{"compound": "slab of hexagonal wurtzite AlN(0001) in contact on both sides with the (0001) surface of short-circuited ruthenium electrodes", "system": "8 cation planes thick, hcp Ru strained to fit the film, abrupt single-domain model, with 2/3 N added for each outermost cation at its top interface, polarized away from the top interface", "method": "RPBE on r²SCAN+rVV10 geometries", "remark": "not checked against measurements", "out-of-plane electric field in the film (negative if it opposes the polarization) [MV/cm]": 7.3}
{"compound": "the reactant complex of the gas-phase reaction Hf(CH3)2Cp2 + HOSiH2OSiH2OH → Hf(OSiH2OSiH2OH)(CH3)Cp2 + CH4", "system": "singlet; path: direct proton transfer from the second OH; second reactant: a molecular model of a pair of neighbouring silanols; surface modeled: silica", "method": "ωB97X-D3(BJ)", "Hf-C distance (bond that the reaction breaks) [Å]": 2.28, "Hf-C Mayer bond order (bond that the reaction breaks)": 1.04, "H-O distance (shorter bond that the reaction breaks) [Å]": 0.96, "H-O Mayer bond order (shorter bond that the reaction breaks)": 0.89, "H-O distance (longer bond that the reaction breaks) [Å]": 0.97, "H-O Mayer bond order (longer bond that the reaction breaks)": 0.92}
{"compound": "bulk diffusion of Hf in fcc Cu", "method": "GGA-PBEsol", "remark": "the same calculation in r2SCAN missed its lab check", "energy of the substitutional Hf above the most stable state of Hf there [eV]": 0.00, "energy of the pair of substitutional Hf and a vacancy on Cu sites above the most stable state of Hf there [eV]": 1.04}
{"compound": "a-HfO₂-coated a-Al₂O₃", "system": "O atom (bonded to 4 Al at 1.81 to 2.04 Å; 4.4 Å from the defect's centre; 4.1 Å into the amorphous Al2O3 from the interface) at an O vacancy (charge +2; 3.1 Å into the amorphous Al2O3 from the interface) in a stack", "method": "r²SCAN ΔSCF on HSE06 geometries", "remark": "atoms' shifts narrowly missed their lab check; one small model of the interface; atoms move off their sites; the defect has rebonded away from its first site", "core-level O 1s binding-energy shift (relative to the same atom without the defect) [eV]": 1.32}
{"compound": "reaction Al(N(CH3)2)3* + ZrCp2Cl2* → Al(N(CH3)2)3Cl* + ZrCp2Cl* on Al-terminated D023-ZrAl3(110)", "method": "optB88-vdW//rev-vdW-DF2", "remark": "this method puts whole depositions too far uphill", "reaction energy (each species adsorbed separately) [eV]": -0.18}
{"compound": "clean Ta(110)", "system": "N atom (bonded to H and 2 Si, and to Ta of the surface) of intact adsorbed SiMe3(NHSiMe3), coverage 0.81 per nm²", "method": "PBEsol ΔSCF on r²SCAN+rVV10 geometries", "remark": "its lab check passed, but had no case like this", "core-level N 1s binding energy (from the Fermi level, calibrated to one measured line) [eV]": 398.92}
{"compound": "molybdenum", "space_group": "Im3̄m, no. 229", "system": "interstitial-interstitial H–O complex, 108-site supercell, 2.38 Å apart, sharing 1 host neighbour, H beside 4 Mo, O beside 4 Mo", "method": "r²SCAN", "change in the relaxation volume on pairing [Å³]": 0.9, "largest displacement of a host atom [Å]": 0.26, "Bader charge of H [e]": -0.51, "shortest H-Mo distance [Å]": 1.86, "Bader charge of O [e]": -1.22, "shortest O-Mo distance [Å]": 1.96}
{"compound": "Ge on Ta's site in amorphous Ta50Si20N30", "system": "mean over sites", "method": "PBEsol on r²SCAN geometries", "remark": "not checked against measurements; a learned potential made the glass", "substitution energy (against bulk Ge and bulk Ta) [eV]": 2.01}
{"compound": "hydroxylated (001) surface of anatase TiO₂ with 4.7 terminal OH groups per nm²", "system": "Ti atom (in F2HOTi; bonded to 2 F and O, and to 2 O of the surface) of the adsorbed product of the step O-TiF3* + H2O → O-TiF2(OH)* + HF (earlier: TiF4 binds at O-H and loses F as HF), coverage 0.78 per nm²", "method": "HSE06 ΔSCF on r²SCAN+rVV10 geometries", "remark": "its lab check passed, but had no case like this; the real surface's full reconstruction is left out; its calibration, in a metal, may not carry over; the product may have lower forms; less sure, as electrons probably drifted into a level that the hole pulls down; less sure for a transition metal in a compound", "core-level Ti 2p3/2 binding energy (from the vacuum level of the adsorbate-free surface, calibrated to one measured line) [eV]": 464.13}
{"compound": "wurtzite aluminum nitride", "system": "Be–H defect pair (Be_{Al}–Hᵢ), charge 0, C3v symmetry, local vibrational mode: the only one, mainly a stretch of N-H", "method": "r²SCAN", "share of the mode's kinetic energy (on the defect's H)": 0.94, "share of the mode's kinetic energy (on an N 1.01 Å from the defect's H)": 0.06, "angle of the motion from the c axis (for the defect's H) [degrees]": 0}
{"compound": "reaction Ti(CH3)Cl3* → Ti(CH3)Cl2* + Cl* on Al-terminated γ-TiAl(110) precovered with 8.8 Cl per nm²", "system": "1.37 nm² cell", "method": "optB88-vdW//rev-vdW-DF2", "remark": "the same calculation in rev-vdW-DF2 missed its lab check on clean surfaces' barriers; the surface itself rearranges; counts from the reactant's rearranged layer; the top may be too high, as its layer is in a higher form than the reactant's; the search may have missed a lower arrangement of the layer; may include a further rebuilding of the surface; the layer is metastable; only an estimate, as no saddle converged; it binds differently on the clean surface", "energy of the transition state less that on the clean surface, both relative to the gas [eV]": 4.26}
{"compound": "reaction SiH2I2* → SiH2I* + I* on Si-terminated IrSi(011) (axes b < a < c) precovered with 2.5 CH2CHCH2 per nm²", "system": "1.57 nm² cell", "method": "r²SCAN+rVV10//rev-vdW-DF2", "remark": "the same calculation in rev-vdW-DF2 missed its lab check on clean surfaces' barriers; the saddle is mainly another motion than the bond's breaking; it binds differently on the clean surface; the clean surface's value is doubtful", "energy of the transition state less that on the clean surface, both relative to the gas [eV]": 0.95}
{"compound": "Ru₅₄Al₃₆O₁₀ (amorphous)", "system": "melt-quenched, atoms at rest", "method": "PBEsol + Kubo-Greenwood", "remark": "the same calculation in r2SCAN missed its lab check on glasses; its elements have begun to separate, so it may depend on the cell's size; a learned potential made the glass", "residual resistivity [μΩ cm]": 198}
{"compound": "cubic aluminum antimonide", "system": "Co substituting for Al (CoAl), charge -1, 3 unpaired electrons, no free-carrier scattering, 1e20 defects/cm³", "method": "r²SCAN + T-matrix and Boltzmann transport", "remark": "this method missed its lab check on dopants that give free carriers; the defect's scattering is probably a little low; leaves out scattering by the defect's spin or reorientation", "mean phonon-defect scattering rate (0.5 THz) [ns⁻¹]": 0.023, "mean phonon-defect scattering rate (1 THz) [ns⁻¹]": 0.47, "mean phonon-defect scattering rate (1.5 THz) [ns⁻¹]": 4.7, "mean phonon-defect scattering rate (2 THz) [ns⁻¹]": 11, "mean phonon-defect scattering rate (3 THz) [ns⁻¹]": 16}
{"compound": "ordered Hf₀.₅Zr₀.₅O₂", "space_group": "Pc, no. 7", "system": "S substituting for O (SO), on the O site with 2 Hf + 2 Zr neighbours at a mean 2.19 Å, net spin 0 μB at charge +6 and 1 μB at charge +5", "method": "r²SCAN", "remark": "it has rearranged away from the named sites; one charge is never the lowest (negative U); an unsure charge correction; the carrier changes its orbital on the way; a lower structure may be missing; such barriers missed their lab check, and real ones can be far lower", "Marcus capture barrier (electron capture at charge +6) [eV]": 0.04}
{"compound": "zinc-blende gallium(III) arsenide", "system": "Ga–H defect pair (Ga_{As}–Hᵢ), charge -1, atom: Ga with 1 H at 1.67 Å and 4 Ga at 2.35 to 3.00 Å, part of the defect", "method": "PBEsol ΔSCF on r²SCAN geometries", "remark": "such values missed their lab check, which had only other elements; one k-point can split like atoms by about 0.3 eV", "core-level Ga 2p binding-energy shift (relative to the perfect crystal) [eV]": -1.24}
{"compound": "missing N atom near the SiO₂-on-Si₃N₄ interface", "system": "1.1 Å into the amorphous SiO2 from interface 1, at a site bonded to 3 Si", "method": "TASK", "remark": "one site in one model; the defect moves or rebonds away from this site; its rebonding leaves an atom further out short of a bond; not converged with the cell's size; the same calculation in HSE06 missed its lab check", "effective correlation energy U (charge 0) [eV]": 1.27}
{"compound": "amorphous oxide of Ga and Zn in the atomic ratio 1:1", "system": "Ga atom (with a share of the trapped electrons; neighbours O at 1.85, 1.87 and 1.94 Å; nearest metal Ga at 2.59 Å; 3.73 Å from the defect) at interstitial H (charge -1; as a hydroxyl; nearest metals Zn at 2.2 Å, Zn at 2.4 Å, Ga at 2.5 Å, Ga at 3.0 Å and Ga at 3.0 Å)", "method": "HSE06 ΔSCF on r²SCAN geometries", "remark": "not checked against measurements; a learned potential made the glass; metals trap two of the electrons; includes a lasting rearrangement of the glass; without the cell's charged background, about 0.2 eV higher per unit of positive charge", "core-level Ga 2p binding-energy shift (relative to its element's mean in the defect-free film) [eV]": -0.34}
{"compound": "α-cristobalite SiO₂(101) at a single-silanol coverage of 4.9 groups/nm²", "system": "etch step (*O)3SiF + HCl(g) + NH3(g) → (*O)2SiClF + *OH + NH3(g) (HCl breaking the Si-O back bond, with NH3 as the proton's relay), 1.63 nm² cell", "method": "HSE06-D3(BJ)//r²SCAN+rVV10 with a CCSD(T) cluster correction", "remark": "r2SCAN+rVV10 missed its lab check on barriers; a higher saddle may lie on the way; the product is barely a minimum; the saddle covers only a later part of the step; the saddle covers only part of the step", "reverse barrier (from the adsorbed products) [eV]": 0.07}
{"compound": "reaction Ni(CH3N(CH3)CH2C(CH3)O)(dmap)* → Ni(dmap)* + CH3N(CH3)CH2C(CH3)O* on Ni-terminated δ-Ni2Si(100) (axes b < a < c)", "system": "dmap: 1-dimethylamino-2-propoxide", "method": "rev-vdW-DF2", "Ni-N distance in the transition state (breaking bond) [Å]": 3.03, "magnitude of the transition state's imaginary frequency (rigid slab) [cm-1]": 21, "net Bader charge on the adsorbate in the transition state [e]": -0.89}
{"compound": "the sublimation Cd2(C7H14NS2)4(s) → Cd2(C7H14NS2)4(g) (C7H14NS2 has SMILES CC(C)N(C(=S)[S-])C(C)C)", "system": "molecular crystal, space group P21/c, 2 formula units per primitive cell", "method": "r²SCAN+rVV10//rev-vdW-DF2", "remark": "the same calculation in rev-vdW-DF2 missed its lab check on differences between like compounds", "static sublimation energy (no vibrations) [kJ/mol]": 272.7, "sublimation enthalpy at 298 K [kJ/mol]": 269.6}
{"compound": "Al,Cl-codoped t-ZrO₂ (P42/nmc) with 3.12% Al on the cation sublattice and 1.56% Cl on the anion sublattice", "system": "stress-free, one quasi-random Zr31AlO63Cl cell", "method": "GGA-PBEsol", "remark": "not checked against measurements", "shortest edge of the pseudocubic cell [Å]": 5.079, "middle edge of the pseudocubic cell [Å]": 5.079, "longest edge of the pseudocubic cell [Å]": 5.198}
{"compound": "O vacancy with added F near the interface of nitrided SiO2 on the polar faces of 4H-SiC", "system": "0.9 Å into the amorphous SiO2 from interface 1, the Si face, (0001), of 4H-SiC against nitrided SiO2", "method": "HSE", "remark": "one site in one model; not checked against measurements", "binding energy (positive if bound) relative to a free F atom (charge +1 before and after) [eV]": 6.66, "binding energy (positive if bound) relative to a free F atom (charge 0 before and after) [eV]": 4.35, "binding energy (positive if bound) relative to a free F atom (Fermi level at the VBM of 4H-SiC) [eV]": 6.20, "binding energy (positive if bound) relative to a free F atom (Fermi level at mid-gap of 4H-SiC) [eV]": 5.12, "binding energy (positive if bound) relative to a free F atom (Fermi level at the CBM of 4H-SiC) [eV]": 4.73}
{"compound": "the product complex of the gas-phase protolysis Pt(MeCp)(CH3)3 + HBr → Pt(CH3)3Br + MeCpH", "system": "singlet; MeCpH: 1-methylcyclopentadiene", "method": "ωB97X-D3(BJ)", "H-C distance (bond that the reaction forms) [Å]": 1.10, "H-C Mayer bond order (bond that the reaction forms)": 0.91}